DFT results

formula & space group & method & remark & formation energy from the elements [eV per atom] & measured \\
\hline
MgPb2Sn3S6 & P4/mmm, tetragonal & LAK & doubtful: it includes the strain energy of another functional's geometry & -0.66 & - \\
Sr3SeTe2 & P-6m2, hexagonal & PBEsol+D3(BJ) & - & -1.79 & - \\
ordered Cd0.5Zn0.5Se0.5Te0.25S0.25 & P31m, trigonal & PET-MAD-S 1.6+D3(BJ) (machine-learned potential) & - & -0.73 & - \\
SnO & F-43m, cubic & GGA-PBE & doubtful: it includes the strain energy of another functional's geometry & -0.80 & SnO (P4/nmm): formation enthalpy = -285.8 kJ/mol (298 K) \\
BaAl2TiO6 & P4/mmm, tetragonal & vdW-DF-C09 & - & -2.92 & - \\
Os2Ge3 & P-4c2, tetragonal & r²SCAN & - & -0.07 & - \\
2H-WSe2 & - & PET-OMAD-S (machine-learned potential) & doubtful: it includes the strain energy of another functional's geometry & -0.58 & formation enthalpy = -185.5 kJ/mol (powder, 298.15 K, fluorine combustion calorimetry) \\
TiSnS4 & C2/m, monoclinic & vdW-DF-cx & doubtful: it includes the strain energy of another functional's geometry & -0.93 & - \\
ZrNi7Si8 & Cmmm, orthorhombic & GGA-PBEsol & - & -0.41 & - \\
Pr3CrB5C2 & Cmcm, orthorhombic & GGA-PBE & - & -0.21 & - \\
2H-InAs & - & SCAN & doubtful: it includes the strain energy of another functional's geometry & -0.32 & InAs (F-43m): formation enthalpy = -58.6 kJ/mol, or -0.304 eV/atom (298 K) \\
TiSiC2 & R3m, rhombohedral & GGA-PBE & doubtful: it includes the strain energy of another functional's geometry & -0.10 & - \\
PdPt2 & P-3m1, trigonal & GGA-PBEsol & - & -0.03 & - \\
TaNbTiN3 & Amm2 & SCAN & doubtful: it includes the strain energy of another functional's geometry & -1.41 & - \\
ordered Sn0.25Ge0.25Si0.5O2 & Immm, orthorhombic & r2SCAN+rVV10 & doubtful: it includes the strain energy of another functional's geometry & -2.38 & - \\
YAl3O6 & R3, rhombohedral & GGA-PBE & - & -3.05 & - \\